| formula | symmetry | functional | total energy with respect to the I-42d structure [meV atom⁻¹] |
|---|---|---|---|
| SiSe<sub>2</sub> | #194 | rev-vdW-DF2 | 423.7 |